rev-vdW-DF2 gives a bilayer of α-In2Se3 (fourfold side up) on α-In2Se3 (fourfold side down) in AbBcA CaBbC stacking (site letters run upward through the stack, cations lowercase and anions uppercase) (remark: not checked against measurements; sensitive to the choice of valence shells) an energy relative to AbBcA BcAaB stacking of 20.21 meV per unit cell and an interlayer spacing d (between the facing atomic planes) of 3.005 Å.
r2SCAN+rVV10 predicts that a bilayer of α-In2Se3-type Ga2S3 (fourfold side up) on α-In2Se3-type Ga2S3 (fourfold side down) in AbBcA CaBbC stacking (site letters run upward through the stack, cations lowercase and anions uppercase) (remark: not checked against measurements) has an energy relative to AbBcA BcAaB stacking of 4.14 meV per unit cell, an interlayer spacing d (between the facing atomic planes) of 3.174 Å, a wavenumber of the rigid-layer shear mode of 15.0 cm⁻¹ and a layer-breathing mode (LBM) frequency for rigid layers of 29.1 cm⁻¹.
optB86b-vdW predicts that a bilayer of α-In2Se3-type Ga2Se3 (fourfold side up) on α-In2Se3-type Ga2Se3 (fourfold side down) in AbBcA CaBbC stacking (site letters run upward through the stack, cations lowercase and anions uppercase) (remark: not checked against measurements; sensitive to the choice of valence shells) has an energy relative to AbBcA BcAaB stacking of 15.87 meV per unit cell and an interlayer spacing d (between the facing atomic planes) of 3.168 Å.